DFT results

## δ-titanium(II) hydride (space group #225), (110) slab, 13.9 Å thick
AM05 results
remark: doubtful: it includes the strain energy of another functional's geometry
γ_surf: 1.9 J m⁻²

## rhombohedral elemental antimony, (112̄0) slab, 13.1 Å thick
LDA results
remark: doubtful: it includes the strain energy of another functional's geometry
γ_surf: 0.6 J m⁻²

## orthorhombic nickel monosilicide (space group #62), (001) slab, 11.0 Å thick
PBE results
remark: doubtful: it includes the strain energy of another functional's geometry
γ_surf: 1.9 J m⁻²

## monoclinic aluminum orthoniobate (space group #12), (100) slab, 5.8 Å thick
PBEsol results
γ_surf: 0.7 J m⁻²

## CsCl-type RuSc, (110) slab, 18.2 Å thick
PBE results
γ_surf: 1.8 J m⁻²

## α-cristobalite SiO2 (space group P41212), (001) surface, 10.3 Å film
LDA results
γ_surf: 2.3 J m⁻²
measured: SiO2 (amorphous): mean surface energy = 0.259 J/m² (296 K, surface in air, HF solution calorimetry)

## CaZrGa2Pb2 (space group Amm2), (010) surface, 6.5 Å film
PBE results
γ_surf: 0.8 J m⁻²

## Hg₂SeTe (space group #160), (112̄0) slab, 6.9 Å thick
r²SCAN results
γ_surf: 0.2 J m⁻²

## Cu₂La (space group #191), (101̄1) slab, 13.2 Å thick
SevenNet-0 (machine-learned potential) results
γ_surf: 0.7 J m⁻²

## FeSb2 (space group Pnnm), (010) surface, 12.9 Å film
r²SCAN results
remark: doubtful: it includes the strain energy of another functional's geometry
γ_surf: 1.1 J m⁻²

## ZnSnSeTe (space group #160), (112̄0) slab, 10.2 Å thick
PBEsol results
γ_surf: 0.2 J m⁻²

## TiTaSi₂ (space group #65), (100) slab, 8.9 Å thick
revPBE results
remark: doubtful: it includes the strain energy of another functional's geometry
γ_surf: 1.8 J m⁻²

## MoGeSi (space group #107), (110) slab, 4.6 Å thick
LDA results
remark: doubtful: it includes the strain energy of another functional's geometry
γ_surf: 2.2 J m⁻²

## ZnCdSrAs₂ (space group #156), (112̄0) slab, 6.5 Å thick
PBEsol results
γ_surf: 0.7 J m⁻²

## AlGaNAs (space group #160), (112̄0) slab, 5.3 Å thick
PET-OMAD-S (machine-learned potential) results
γ_surf: 0.5 J m⁻²

## cotunnite (PbCl2) (space group Pnma), (010) surface, 9.0 Å film
PBEsol results
γ_surf: 0.1 J m⁻²